wurtzite ZnO [P63mc], vanadium (V, which isn't a vacancy) on Zn's site, charge +2, spin 1/2, about Cs symmetry, nucleus: Zn with 4 O at 1.94 to 2.10 Å, 3.28 Å from the atom with the most spin, mean of 4 alike by DD-PBE0 on HSE06 geometries → quadrupole coupling eQVzz/h of ⁶⁷Zn 23.0 MHz, net spin on the atom (in its Voronoi cell) 0.002 electrons